Simulation summary

| Formula | Symmetry | Functional | Volume [Å³/atom] |
|---|---|---|---|
| WCuIrRh | F222 | HSE06 | 13.7 |